First-principles data

| Crystal | Space group | Case | Theory | Remark | Formation energy [eV] |
|---|---|---|---|---|---|
| galena (lead(II) sulfide) | Fm-3m | V_{S} (q = 0), S-rich limit, 54-atom supercell | PBE | doubtful: it includes the strain energy of another functional's geometry | 2.0 |
| CsHgF3 | P4/mmm | H_{i} (q = 0), referenced to the elemental phases, 30 atoms per supercell, biaxial ε∥ = +2% in (001) | PBE | - | 2.6 |
| ordered Ge0.5Sn0.25Si0.25O2 | Immm | V_{Ge} (q = 0), 36-atom supercell, referenced to the pure elements | PBE+D3 | doubtful: it includes the strain energy of another functional's geometry | 10.2 |
| ordered In0.2Ga0.8P | Imm2 | V_{Ga} (q = 0) (site 1 of 2), 30-atom supercell, referenced to the pure elements | MACE-MPA-0+D3(BJ) (machine-learned potential) | - | 2.8 |